Relaxed structures from a DFT study of the aqueous cleavage of the Zr-O bond of Zr(OSiH3)2(OH)-OSiH3 (a cluster model of a silicate of Zr) by OH⁻; 3 further explicit waters, hydrolysis

They can include metastable forms and fragments. Learned potentials proposed many of the starting structures.

The reactants' complex (17 H, 8 O, 3 Si and 1 Zr atoms, charge -1, singlet), relaxed in B3LYP-D4 in a continuum of water:
29
pbc="F F F"
O -0.842 -1.376 2.706
Zr -0.023 -0.419 1.113
O -0.004 -2.012 -0.217
Si 0.218 -2.691 -1.665
O -1.848 0.214 0.383
Si -2.816 0.374 -0.905
O 1.95 -0.876 1.588
Si 3.156 -1.85 1.116
O -1.134 3.535 1.017
O 0.238 1.487 1.958
O 0.929 0.681 -0.772
O -0.157 3.029 -1.453
H -0.336 -1.883 3.356
H -1.068 -3.127 -2.279
H 0.856 -1.73 -2.618
H 1.105 -3.887 -1.591
H -2.095 0.11 -2.183
H -3.385 1.75 -0.993
H -3.966 -0.574 -0.843
H 2.906 -3.273 1.487
H 3.363 -1.812 -0.361
H 4.445 -1.452 1.751
H -2.072 3.308 1.098
H -0.64 2.756 1.422
H 1.115 1.783 2.239
H 0.517 1.54 -1.072
H 1.059 0.151 -1.574
H -0.601 3.28 -0.599
H -0.869 2.962 -2.107

The products' complex (17 H, 8 O, 3 Si and 1 Zr atoms, charge -1, singlet), relaxed in B3LYP-D4 in a continuum of water:
29
pbc="F F F"
O -1.013 2.541 2.06
Zr -0.571 1.189 0.618
O -2.47 0.482 0.283
Si -3.444 -0.596 -0.434
O -0.046 -0.335 1.892
Si -0.077 -1.912 2.26
O 2.618 -0.433 -0.549
Si 3.532 -1.48 0.333
O 1.522 1.609 0.47
O -0.071 -0.459 -1.033
O -0.917 0.971 -3.2
O -0.835 2.493 -1.023
H -1.433 3.398 1.907
H -3.552 -0.356 -1.901
H -2.965 -1.995 -0.246
H -4.821 -0.519 0.131
H 0.495 -2.751 1.169
H -1.469 -2.389 2.501
H 0.709 -2.191 3.495
H 4.977 -1.136 0.247
H 3.138 -1.464 1.766
H 3.338 -2.843 -0.218
H 1.781 2.402 -0.021
H 0.897 -0.636 -1.019
H -0.284 -0.106 -1.932
H -0.911 1.646 -2.457
H -0.225 1.262 -3.813
H 2.264 0.435 -0.109
H -0.165 3.173 -1.178
